## PdNb2S2Se4 [C2/m]
HSE06 hybrid DFT results
computed E_gap: 0.00 eV